{"compound": "Zn₅Te₄S(213̄0) slab", "space_group": "P3m1", "method": "r2SCAN+rVV10", "surface energy γ [J/m²]": 0.36}
{"compound": "Cu₂Ta₄O₁₁", "space_group": "C2/c", "method": "AMSET without the carriers' screening of phonons (r2SCAN's bands fitted to HSE06's, with spin-orbit coupling)", "relative contribution of polar optical phonons to hole scattering in the pure crystal at 900 K [%]": 99, "best-to-worst-axis S²σ ratio at 900 K from AMSET, at the hole concentration that maximises the best-axis S²σ": 27.8, "peak thermoelectric power factor (PF) for holes along the most favorable axis calculated with AMSET at 900 K [μW/(cm K²)]": 3.4, "AMSET electrical conductivity at 900 K for a hole concentration of 10¹⁹ cm⁻³ [S/cm]": 1, "hole drift mobility μ computed using AMSET at a carrier density of 10¹⁹ cm⁻³ and 900 K [cm² V⁻¹ s⁻¹]": 1}
{"compound": "Ti₂Si(112) slab", "space_group": "I4/mcm", "method": "r2SCAN", "surface energy γ [J/m²]": 2.36}
{"compound": "NaGe₂N₃", "space_group": "Cmc2₁", "method": "r2SCAN+rVV10", "net spin moment [μB/atom]": 0.00}